Task: estimate the Boltzmann equation in r2SCAN+rVV10 result for Si2Te3 (P6122) (remark: relaxed again to an a axis 8% shorter than its try's).
Answer: mean width of the phonons, as a share of their frequency, at 300 K by the Boltzmann equation in r2SCAN 1.37 %

Task: estimate the Boltzmann equation in r2SCAN result for monoclinic Ac2Si2O7 (P21/c, no. 14) (temperature: 300).
Answer: mean width of the phonons, as a share of their frequency, at 300 K by the Boltzmann equation in r2SCAN 1.70 % and share of the lattice thermal conductivity that is tunnelling between modes at 300 K by the Boltzmann equation in r2SCAN 9.91 %

Task: estimate the Boltzmann equation in r2SCAN result for tetragonal BeH2 (P42/mnm, no. 136) (temperature: 300).
Answer: mean width of the phonons, as a share of their frequency, at 300 K by the Boltzmann equation in r2SCAN 32.31 %

Q: What does Boltzmann equation in r2SCAN give for MnIn2O4 (Fd-3m) (temperature: 300)?
A: The mean width of the phonons, as a share of their frequency, at 300 K by the Boltzmann equation in r2SCAN is 1.48 % and the share of the lattice thermal conductivity that is tunnelling between modes at 300 K by the Boltzmann equation in r2SCAN is 2.04 %.

Q: What does Boltzmann equation in r2SCAN+rVV10 give for orthorhombic Ag2BaS2 (Pnma, no. 62) (temperature: 300)?
A: The mean width of the phonons, as a share of their frequency, at 300 K by the Boltzmann equation in r2SCAN is 8.89 %.

Q: What does Boltzmann equation in r2SCAN give for cubic Ga12HgCs4Sb6P4 (I-43m, no. 217) (temperature: 300)?
A: The mean width of the phonons, as a share of their frequency, at 300 K by the Boltzmann equation in r2SCAN is 0.98 %.

Task: estimate the Boltzmann equation in r2SCAN+rVV10 result for triclinic In3Se4 (P1, no. 1) (temperature: 300).
Answer: mean width of the phonons, as a share of their frequency, at 300 K by the Boltzmann equation in r2SCAN 8.42 %

Q: What does Boltzmann equation in r2SCAN give for orthorhombic MgNaKBr2Cl2 (Pnma, no. 62) (temperature: 300)?
A: The mean width of the phonons, as a share of their frequency, at 300 K by the Boltzmann equation in r2SCAN is 9.43 %.